First-principles data

Compound & Space group & Case & Functional & Remark & Result \\
\hline
F1 Fr1 O2 Se1 & P2_1/m & - & DFT (PBEsol) & doubtful & CBM effective mass 1.33 mₑ \\
Ca2 Hf1 O4 & Pbam & (100) slab, d_slab = 5.7 Å & HSE06 hybrid DFT & - & ionization potential 5.9 eV \\
Co2 Sc1 Ti1 & P4/mmm & (110) slab, d_slab = 6.3 Å & r2SCAN meta-GGA & doubtful & E_surf 2.1 J/m2 \\
Ir4 Nb1 Si3 Y2 & P-4m2 & Al-for-Si substitution (AlSi) (5-fold site), 1 out of 12 & r2SCAN meta-GGA & - & substitution energy 0.6 eV \\
NiSnO3 & R3c & Fe substituting for Ni, 1 in 8 & r2SCAN meta-GGA & - & substitution energy 0.2 eV \\
O7 Sr2 Ta2 & Cmcm & K-for-Sr substitution (KSr) (12-fold site), 1 out of 8 & PET-OMat-S (machine-learned potential) & - & substitution energy 3.4 eV \\
Ge1 S2 Se2 Sn1 & Cm & - & PBEsol+D3(BJ) & doubtful: differences from other cells or methods may come from unequal k-meshes, smearings or other settings & mh* (harmonic average over directions) 0.556 mₑ \\
Ga6 In1 Sb7 & Cm & - & r²SCAN+D3(BJ) & - & computed E_LUMO − E_HOMO 0.195 eV \\